Computed values

the reaction BH3* + Cl* → BH2* + HCl* on Mo(110) precovered with 5.3 Cl per nm², 1.12 nm² cell | optB88-vdW//rev-vdW-DF2 (remark: not checked against measurements; the layer rearranges into a higher form than its reference, and a lower one may exist; an adsorbed state may be short-lived) | reaction energy with each species adsorbed separately 1.60 eV
clean Ru(0001) surface, reaction [C4H9S]* + Ru(EtCp)(dmpd) → dmpd* + [C4H9S]Ru(EtCp) (Ru(EtCp)(dmpd) = (2,4-dimethylpentadienyl)(ethylcyclopentadienyl)ruthenium) at a full inhibitor layer of butanethiol (bound by BuSH → C4H9S* + ½ H2; 5.7 per nm²), less one molecule per cell,, simulation cell cross-section 1.57 nm² | optB88-vdW//r2SCAN+rVV10 (remark: not checked against measurements; the separated products may be too high) | ΔEr for non-interacting reactants going to non-interacting products 3.15 eV